Task: estimate the r2SCAN+rVV10 result for a random mixed crystal of HgSeTe (Te content 11.9%) (space group P3221, No. 154).
Answer: heat of formation -0.24 eV per atom

Task: estimate the r2SCAN with HSE06 band edges result for O on F's site in alpha-CaAlF5 (space group C2/c) (site 4e at 0 0.06 0.25).
Answer: ZPL energy for electron capture by the 0 charge state 5.55 eV, relaxation energy for electron capture in charge state 0 2.21 eV, mean phonon energy ħω for electron capture at q = 0 60 meV, lower limit on the Huang–Rhys factor for electron capture by a center of charge 0 36.7, classical activation energy for non-radiative electron capture by a centre of charge 0 1.26 eV and free-to-bound emission peak (radiative electron capture, initial q = 0) 3.34 eV

Q: What does r2SCAN+rVV10 with HSE06 band edges give for an In-on-Al antisite in AlInSb2 (space group R3m, No. 160) (at the defect's most favorable μ limit)?
A: The E_form at the VBM (q = 0) is -0.10 eV.

Task: estimate the r²SCAN result for the (10-11) surface of ThFe5 (space group P6/mmm) (ending in half a plane of Fe over Fe and Fe and, on the other side, ending in half a plane of Fe over ThFe2).
Answer: averaged surface energy E_surf 2.04 J/m^2 and mean direction-averaged surface stress (tensile positive) 1.1 N/m